hybrid DFT (HSE06) run on Mg replacing B next to a vacant N site in a free-standing h-BN monolayer (remark: the conduction band edge is a weakly bound state; such values missed their lab check) finished: (0/+1) defect level below the bottom of the conduction band = 5.79 eV, (-1/0) defect level below the bottom of the conduction band = 1.20 eV
HSE06 (relaxed in HSE06) run on F_O in amorphous In-Ga-Zn-O (In:Ga:Zn = 1:3:2), at an O site originally bonded to Ga at 1.86 Å, Ga at 1.89 Å, In at 2.19 Å (remark: a learned potential made the glass; not checked against measurements; one site in one model; one of its charges may have a lower form; includes a lasting rearrangement of the glass) finished: (-1/+1) defect level below the bottom of the conduction band = -0.25 eV
HISS run on interstitial H in amorphous Ga-Sn oxide (Ga:Sn = 1:1), mean over sites (remark: a learned potential made the glass; not checked against measurements) finished: thermodynamic transition level (+1/-1) below E_C (only the hydride considered at q = -1) = -0.66 eV
DD-PBE0 run on V_O in a-In-Mg-Zn-O (In:Mg:Zn = 3:1:2), mean over sites (remark: a learned potential made the glass; not checked against measurements; leaves out sites that trap nothing, so probably too deep for the whole film; some of its traps are shallow in r2SCAN, and may ionise in a larger cell) finished: (0/+2) defect level below the bottom of the conduction band = -0.03 eV, E_CBM − ε(+2/0), with any energy-lowering hop made in each charge state = -0.16 eV, +2/0 thermodynamic charge-state transition level below the conduction band minimum, one site for both charges = 0.18 eV